Computed values

monoclinic ordered TaSi₀.₅Ge₁.₅ (C2) was studied in AM05 (remark: doubtful: it includes the strain energy of another functional's geometry), where its enthalpy of formation equals -0.33 eV atom⁻¹.

MnFe5In4 (P4/mmm) was studied in DFT-LDA, where its enthalpy of formation equals 0.25 eV atom⁻¹.